Simulation summary

Q: What does r2SCAN+rVV10 give for PtSn4 (Ccce) (remark: doubtful: it includes the strain energy of another functional's geometry)?
A: The energy of formation is -0.28 eV/atom.

Task: estimate the r2SCAN result for ScSbGe2Se5 (P3m1) (remark: doubtful: it includes the strain energy of another functional's geometry).
Answer: energy of formation -0.66 eV/atom

Task: estimate the PBE result for SrLa (P-6m2) (remark: doubtful: it includes the strain energy of another functional's geometry).
Answer: energy of formation 0.16 eV/atom

Task: estimate the PET-MAD-S 1.6 (machine-learned potential) result for Cd3S2Te (C2/m).
Answer: energy of formation -0.60 eV/atom

Task: estimate the PET-MAD-S 1.6 (machine-learned potential) result for TlBiCl4 (Cmmm).
Answer: energy of formation -1.16 eV/atom

Q: What does PBEsol give for Ti6CN5 (P2/m)?
A: The energy of formation is -1.80 eV/atom.

Task: estimate the PBEsol result for NaLiTa2O6 (R3) (remark: doubtful: it includes the strain energy of another functional's geometry).
Answer: energy of formation -2.66 eV/atom

Q: What does MACE-MPA-0 (machine-learned potential) give for GeSi5 (Pm)?
A: The energy of formation is 0.01 eV/atom.